DFT results

1. Ru2Ni (C2/m), -0.5% biaxial strain in the (001) plane: MACE-MPA-0 (machine-learned potential) strain energy 0.968 meV/atom, avg. in-plane stress (+ = tension) -2.411 GPa
2. B2AsSb (P3m1), -2.4% biaxial strain parallel to (0001), zero out-of-plane strain: PW91 strain energy 17.94 meV/atom, avg. in-plane stress (+ = tension) -7.615 GPa
3. cubic aluminum arsenide, biaxial ε_∥ = +1%, (111) plane: PET-MAD-S 1.6 (machine-learned potential) strain energy 2.282 meV/atom, avg. in-plane stress (+ = tension) 1.541 GPa
4. carbon, sheet, +4.8% in-plane uniaxial strain perpendicular to the shortest lattice vector: LCBOP (force field) strain energy 54.35 meV/atom, in-plane uniaxial stress (+ tensile, − compressive) 13.44 N/m
5. ordered Hg0.5Zn0.5Cl2, sheet, +0.75% in-plane uniaxial strain perpendicular to the shortest lattice vector: DFT (PBE) strain energy 0.210 meV/atom, in-plane uniaxial stress (+ tensile, − compressive) 0.081 N/m
6. CoNi3GeSi3 (Pm), biaxial ε_∥ = +2%, (001) plane: GFN1-xTB (tight binding) (remark: doubtful: it relaxed to a cell whose proportions differ from the given one's by over 8%) strain energy 4.851 meV/atom, avg. in-plane stress (+ = tension) 2.981 GPa
7. magnesium zinc aluminum oxide MgZnAl4O8 (Cm), biaxial ε_∥ = -0.75%, (001) plane: SevenNet-l3i5 (machine-learned potential) strain energy 0.879 meV/atom, avg. in-plane stress (+ = tension) -1.874 GPa
8. hexagonal gadolinium oxide (P-3m1), uniaxial [11-20] strain of -1%: MACE-MPA-0+D3(BJ) (machine-learned potential) strain energy 0.366 meV/atom, uniaxial stress (tension positive) -0.804 GPa